Simulation summary

[RPBE//rev-vdW-DF2] Ta(CH3)(NH2)Cl2* dissociation into Ta(NH2)Cl2* + CH3* on the nitrogen-terminated (10-11) surface of ε-TaN (remark: the barrier may be too low, as DFT didn't follow the whole path): energy barrier for the surface reaction from the adsorbed initial state = 0.58 eV
[transition-state theory on rev-vdW-DF2//r2SCAN+rVV10] Cu(111) (clean surface), (cyclopentadienyl)tris(dimethylamido)hafnium adsorbed on a full inhibitor layer of trichloro(propyl)silane (bound by Si(nPr)Cl3 → SiC3H7Cl2* + Cl*; 2.0 per nm²), lateral cell area: 1.48 nm² (remark: not checked against measurements; with estimated vibrations): Arrhenius activation energy of molecular desorption at 250 °C = 0.63 eV, log10 of the first-order rate constant for molecular desorption in s⁻¹ at 150 °C = 11.5, log10 of the first-order rate constant for molecular desorption in s⁻¹ at 250 °C = 13.0
[ωB97M-V//ωB97X-D3(BJ)] gas-phase dissociation HNO3⁻ (much stretched) → NO2⁻ + OH, parent molecule: nitric acid (remark: not checked against measurements): 0 K dissociation energy = 0.63 eV
[HSE] O-site N dopant in amorphous InGaZnO (In/Ga/Zn = 5/1/3), first shell of the O site before the defect is introduced: Zn at 2.10 Å, In at 2.10, 2.12 and 2.33 Å (remark: a learned potential made the glass; not checked against measurements, and a related check on crystals missed; a single hole may be bound too weakly; one site in one model): effective U of the defect = -0.05 eV
[harmonic transition-state theory on rev-vdW-DF2] CpAl(N(CH3)2)(ads) → Al(N(CH3)2)(ads) + Cp(ads) on the Al/Ni-terminated (110) surface of NiAl (remark: this method missed its lab check on barriers; no saddle was found on the path): log10 k_fwd (s⁻¹) at 200 °C = 4.5, log10 k_fwd (s⁻¹) at 300 °C = 6.3, log10 k_fwd (s⁻¹) at 400 °C = 7.6, log10 of the reverse rate constant in s⁻¹ at 300 °C, per site at unit coverages = 10.4
[r²SCAN] F-43m phase of InAs with Mg-for-In substitution at 6.25% of the In positions (doping level 1.1×10²¹ cm⁻³), neutral dopants in a periodic supercell, undoped r2SCAN+rVV10 lattice parameters (remark: the same calculation in HSE06 missed its lab check): rigid-band optical mass change on switching on spin-orbit coupling (undoped host at the same hole concentration) = 20 %
[LAK on r2SCAN geometries] amorphous Ga2O3, O atom (bonded to 4 Ga; 2.47 Å from the defect) at an O vacancy holding one H (charge -1; as H on metal; the missing O was bonded to 3 Ga; nearest metals Ga at 1.3 Å, Ga at 1.6 Å, Ga at 2.6 Å, Ga at 3.5 Å and Ga at 3.5 Å) (remark: such values missed their lab check; a learned potential made the glass; metals trap two of the electrons, and in HSE06 such forms are almost never as stable as charge +1): ¹⁷O QCC (C_Q) = -1.70 MHz
[PBEsol (partly with r2SCAN force constants) + T-matrix and Boltzmann transport] beta-SiC, C-site Cd (Cd_C), within the relaxation time approximation at 300 K, 1 × 10^20 defects per cm^3, each with charge +1 and 3 unpaired electrons, no scattering by free carriers (remark: the same calculation in r2SCAN missed its lab check on dopants that give free carriers; the defect's scattering is probably a little low; leaves out scattering by the defect's spin or reorientation; may not be converged in the phonon mesh; from a small supercell, whose images affect the defect strongly): frequency at which the cumulative κ_L reaches 50% of its total = 4.6 THz, phonon MFP at 50% thermal conductivity accumulation = 250 nm